First-principles data

We ran HSE06 on F_{O}–Hᵢ in HfO₂ in #29 (charge -1, spin 1/2, on the O site with 3 Hf at a mean 2.10 Å, about C1 symmetry, nucleus: Hf with 7 O at 2.03 to 2.26 Å, 5.88 Å from the atom with the most spin) (remark: this charge is never the stable one; the electron may be partly the host's own) and found that its spin density integrated over the atom's Voronoi cell is 0.009 electrons, its s-projected spin magnetization within the atom's PAW sphere is 0.001 electrons and its integrated d spin density inside the atomic PAW sphere is 0.008 electrons.
When the Rhᵢ defect in β-Si₃N₄ in #176 (charge 0, spin 1/2, about C1 symmetry, nucleus: Rh with 4 N at 2.38 to 2.58 Å and 2 Si at 2.52 to 2.72 Å, part of the defect and with the most spin) is calculated with PBEsol on HSE06 geometries, the spin density integrated over the atom's Voronoi cell is 0.815 electrons.
When S_{Si}–Nᵢ in diamond cubic Si in #227 (charge 0, spin 1/2, about Cs symmetry, nucleus: Si with 1 N at 1.77 Å and 3 Si at 2.24 to 2.34 Å, 4.38 Å from the atom with the most spin) is calculated with PBEsol on HSE06 geometries (remark: the cell is far too small for this state), the spin density integrated over the atom's Voronoi cell is 0.013 electrons.
When B on C's site next to P on Si's site in 3C-SiC in F-43m (3C polytype, charge +1, spin 1/2, about Cs symmetry, nucleus: C with 4 Si at 1.88 to 1.91 Å, 3.07 Å from the atom with the most spin, mean of 2 alike) is calculated with r2SCAN on HSE06 geometries (remark: probably depends on the cell's size), the spin density integrated over the atom's Voronoi cell is 0.080 electrons.
We ran HSE06 on Cr on Al's site in wurtzite AlN in P63mc (charge 0, spin 3/2, about Cs symmetry, nucleus: Cr with 4 N at 1.95 to 1.98 Å, part of the defect and with the most spin) and found that its spin density integrated over the atom's Voronoi cell is 2.802 electrons, its s-projected spin magnetization within the atom's PAW sphere is 0.026 electrons, its site-projected net spin of p character (PAW sphere) is 0.036 electrons and its integrated d spin density inside the atomic PAW sphere is 2.705 electrons.
When La_{Zr}–N_{O} in zircon-type ZrSiO₄ (charge 0, spin 1, about Cs symmetry, nucleus: Si with 3 O at 1.58 to 1.60 Å and 1 N at 1.79 Å, 1.79 Å from the atom with the most spin) is calculated with r2SCAN on HSE06 geometries (remark: the ground state is unsure), the spin density integrated over the atom's Voronoi cell is -0.005 electrons.
We ran r2SCAN on HSE06 geometries on C_{Ge}–N_{Ge} in Ge-I (at the measured lattice, charge -2, spin 1/2, about C1 symmetry, nucleus: N with 1 C at 1.24 Å and 1 Ge at 1.86 Å, part of the defect, 4.2 Å from the atom with the most spin) (remark: probably depends on the cell's size) and found that its spin density integrated over the atom's Voronoi cell is 0.001 electrons.
When La_{Zr}–Hᵢ in m-ZrO₂ (charge +1, spin 1/2, about C1 symmetry, nucleus: La with 7 O at 2.29 to 2.45 Å and 1 H at 2.86 Å, part of the defect, 2.35 Å from the atom with the most spin) is calculated with r2SCAN on HSE06 geometries (remark: a lower, rearranged state exists), the spin density integrated over the atom's Voronoi cell is 0.026 electrons.
When Hf on Y's site in cubic Y2O3 in Ia-3 (charge 0, spin 1/2, on the Y site with 6 O at a mean 2.28 Å, about C1 symmetry, nucleus: Y with 6 O at 2.24 to 2.38 Å, 3.82 Å from the atom with the most spin) is calculated with r2SCAN on HSE06 geometries, the spin density integrated over the atom's Voronoi cell is 0.154 electrons.
When the Ag_{C} defect in diamond (C) (charge -2, spin 1/2, about Cs symmetry, nucleus: Ag with 12 C at 1.90 to 2.59 Å, part of the defect, 1.91 Å from the atom with the most spin) is calculated with DD-PBE0 on HSE06 geometries, the spin density integrated over the atom's Voronoi cell is 0.225 electrons.
We ran DD-PBE0 on HSE06 geometries on O_{As}–Te_{As} in ZB GaAs (charge +1, spin 1/2, about C1 symmetry, nucleus: Ga with 1 O at 1.97 Å, 2 As at 2.44 to 2.48 Å and 1 Te at 2.74 Å, 3.84 Å from the atom with the most spin) (remark: this charge is never the stable one) and found that its spin density integrated over the atom's Voronoi cell is 0.037 electrons.
When Al on Si's site next to Ti on Hf's site in HfSiO4 in I41/amd (charge 0, spin 1/2, about Cs symmetry, nucleus: Si with 4 O at 1.61 to 1.64 Å, 3.88 Å from the atom with the most spin) is calculated with DD-PBE0 on HSE06 geometries, the spin density integrated over the atom's Voronoi cell is 0.000 electrons.